Simulation summary

YNi₂Si₂ in I4/mmm, (100) facet, 6.0 Å thick film; GGA-PBE; average nearest-neighbor distance 2.396 angstrom; film thickness (nucleus to nucleus) 4.207 angstrom; shortest interatomic distance d_min 2.221 angstrom
CdZn₂S₂Se in Imm2, (100) facet, 8.0 Å thick film; GGA-PBE; average nearest-neighbor distance 2.370 angstrom; film thickness (nucleus to nucleus) 6.529 angstrom; shortest interatomic distance d_min 2.302 angstrom
BaAl₄ in I4/mmm, (100) facet, 6.8 Å thick film; GGA-PBEsol; average nearest-neighbor distance 2.850 angstrom; film thickness (nucleus to nucleus) 4.809 angstrom; shortest interatomic distance d_min 2.663 angstrom
Ca2SbCl in P3m1, (11-20) surface, 11.4 Å film; GGA-PBEsol; average nearest-neighbor distance 2.820 angstrom; film thickness (nucleus to nucleus) 9.527 angstrom; shortest interatomic distance d_min 2.677 angstrom